LAK on r2SCAN geometries run on amorphous InGaZnO4, O atom (bonded to 1 In and 2 Ga; 3.16 Å from the defect) at an O vacancy holding one H (charge -1; as H on metal; the missing O was bonded to 3 In and 1 Ga; nearest metals In at 2.1 Å, In at 2.3 Å, Ga at 2.4 Å, In at 2.6 Å and Ga at 3.7 Å) (remark: such values missed their lab check; a learned potential made the glass; metals trap two of the electrons, and in HSE06 such forms are almost never as stable as charge +1) finished: quadrupole coupling C_Q of ¹⁷O = 5.11 MHz